First-principles data

Mg3Y3AuCu2 [P31m], neutral Cu vacancy, 27-atom cell, from the pure elements / r2SCAN+D3(BJ) / formation energy: 1.10 eV
(100) HfZr2N surface [Cmc21, orthorhombic], 8.0 Å thick layer / r2SCAN+SOC / work function: 3.07 eV
KSrBi [P63/mmc, hexagonal] / MACE-MPA-0 (machine-learned potential) / bulk modulus: 21 GPa
(100) Zr2Ta2WC5 surface [C2/m, monoclinic], 9.2 Å thick layer / r2SCAN meta-GGA / mean distance to the nearest neighbour: 2.106 Å / distance between the film's outermost nuclei: 7.968 Å / shortest distance between two atoms: 1.882 Å
L21 TiCo2Al, Y_Ti, site fraction 1/8 / r2SCAN+rVV10 / density of states within about 0.4 eV of the Fermi level: 0.372 states/eV per atom / spin polarisation near the Fermi level: 78.17 % / net spin moment of the cell: 7 μB / largest spin moment on one atom: 0.771 μB
Pt4Si [P4/nmm, tetragonal] / DFT (PBEsol) (remark: without LO-TO splitting) / highest zone-center phonon frequency: 417 cm-1
CaZrP2, (11-20) surface slab, around 9 Å in thickness, indices relative to the ordered structure's axes, outermost Ca exchanged for Cd / DFT (PBEsol) / mean distance to the nearest neighbour: 2.580 Å / height between the outermost atoms: 7.865 Å / distance from a replaced site to the nearest atom of the rest of the film: 2.571 Å
In7As3Sb4 [Cm, monoclinic], V_In^{0} (site 4 of 7), 42-atom supercell / CAM-B3LYP / calculated gap between filled and empty levels: 0.000 eV
Zr6NbC7 [R-3m], Hf substituting for Zr (site 1 of 3), 1 in 18 / HSE06 hybrid DFT / substitution energy: -0.10 eV
Zr3AlC2 MAX phase [P63/mmc], O substituting for C, 6.25% O / r2SCAN meta-GGA / lattice constant a: 3.332 Å / lattice constant c: 19.85 Å / mean distance from the doped site to its 6 nearest neighbours: 2.341 Å / change in volume per atom: -0.649 %
ScAlGe [C2/m] / DFT (PBEsol) / bulk modulus: 91 GPa
RhPdZnAl [P4mm], (110) surface, 6.4 Å film / r2SCAN meta-GGA / surface energy: 1.68 J/m2
Nb2VC2 [C2/m] / PET-MAD-S 1.6 (machine-learned potential) / bulk modulus: 225 GPa
NdScO4 [Cm] / HSE06 hybrid DFT / net magnetic moment: 0.50 μB/atom
Sb4Se4TeS [C2/m] / r2SCAN+D3(BJ) / shear modulus (Hill average): 21.07 GPa / Young's modulus (Hill average): 52.38 GPa / energy of mixing from Sb2Se2Te and Sb2Se2S in the R-3m structure: 20.82 meV/atom / Poisson's ratio (Hill average): 0.243
TiPt12Sn3 [P4/mmm], Ga substituting for Sn (site 1 of 2), 1 in 6 / r2SCAN meta-GGA / substitution energy: -0.41 eV